DFT results

| compound | space group | method | average linear thermal expansion coefficient at 100 K [×10⁻⁶ K⁻¹] | average linear thermal expansion coefficient at 200 K [×10⁻⁶ K⁻¹] | average linear thermal expansion coefficient at 300 K [×10⁻⁶ K⁻¹] | average linear thermal expansion coefficient at 400 K [×10⁻⁶ K⁻¹] | average linear thermal expansion coefficient at 500 K [×10⁻⁶ K⁻¹] | average linear thermal expansion coefficient at 700 K [×10⁻⁶ K⁻¹] |
|---|---|---|---|---|---|---|---|---|
| Ga7AlSb8 | F-43m | r²SCAN+rVV10 | 3.2 | 5.6 | 6.3 | 6.5 | 6.7 | 6.8 |